Computed values

Task: estimate the r2SCAN result for the Sr-Pt-Al compound Sr₂Pt₂Al (C2/c).
Answer: E_form -0.97 eV atom⁻¹

Q: What does r2SCAN give for K2Li3GaO4 (P21/c)?
A: The E_form is -1.96 eV atom⁻¹.

Q: What does r2SCAN give for SrPd3CuB (P6/mmm)?
A: The E_form is -0.49 eV atom⁻¹.

Q: What does r2SCAN give for the La-Mg-Ni compound LaMg₂Ni₉ (R3̄m)?
A: The E_form is -0.19 eV atom⁻¹.

Task: estimate the r2SCAN result for Sc2ZrPd5 (Pbam).
Answer: E_form -0.83 eV atom⁻¹

Task: estimate the r2SCAN+U+rVV10 result for Br₆Cl₂MnSn₃ (C2/m).
Answer: E_form -0.96 eV atom⁻¹

Q: What does r2SCAN give for the Ta-Co-Ru-Sn compound TaCoRuSn (F4̄3m)?
A: The E_form is -0.27 eV atom⁻¹.

Q: What does r2SCAN+U+rVV10 give for Na2SrVCl6 (R3)?
A: The E_form is -2.12 eV atom⁻¹.

Task: estimate the r2SCAN result for the Ce-Cu-Al compound CeCuAl₃ (I4mm).
Answer: E_form -0.49 eV atom⁻¹

Task: estimate the r2SCAN result for the Zr-Ti-Pd compound ZrTiPd₁₄ (P4/mmm).
Answer: E_form -0.40 eV atom⁻¹

Q: What does r2SCAN give for Ge₂Na₂S₅ (Cmcm)?
A: The E_form is -0.81 eV atom⁻¹.

Task: estimate the r2SCAN+rVV10 result for CaInSn2Te4 (P2/m).
Answer: E_form -0.67 eV atom⁻¹

Q: What does r2SCAN+rVV10 give for barium iron selenide (Ba₂FeSe₃) (Pnma)?
A: The E_form is -1.72 eV atom⁻¹.

Q: What does r2SCAN+rVV10 give for strontium indium arsenide (Sr₃InAs₃) (Pnma)?
A: The E_form is -1.22 eV atom⁻¹.

Task: estimate the r2SCAN result for Ag2AuZn (I4/mmm).
Answer: E_form -0.12 eV atom⁻¹

Q: What does r2SCAN give for B₄Ga₃GdO₁₂ (R32)?
A: The E_form is -2.58 eV atom⁻¹.

Task: estimate the r2SCAN result for the Y-Sc-Al compound Y₃Sc₂Al₃ (Immm).
Answer: E_form -0.35 eV atom⁻¹

Task: estimate the r2SCAN+U result for Cs3MnO4 (Imm2).
Answer: E_form -1.76 eV atom⁻¹

Task: estimate the r2SCAN+rVV10 result for SnGe2Se2S (Cmc21).
Answer: E_form -0.17 eV atom⁻¹

Task: estimate the r2SCAN+rVV10 result for OPaRbSe₂ (P2₁/m).
Answer: E_form -2.19 eV atom⁻¹

Q: What does r2SCAN give for the Ba-Zn-Ga compound Ba₂Zn₆Ga₃ (P6̄2m)?
A: The E_form is -0.26 eV atom⁻¹.

Q: What does r2SCAN+rVV10 give for strontium arsenide (SrAs₂) (Pnma)?
A: The E_form is -0.92 eV atom⁻¹.

Q: What does r2SCAN give for the Hf-Ta-Ga compound HfTaGa (Fmmm)?
A: The E_form is -0.42 eV atom⁻¹.

Q: What does r2SCAN give for YRh6P4 (P-6)?
A: The E_form is -0.98 eV atom⁻¹.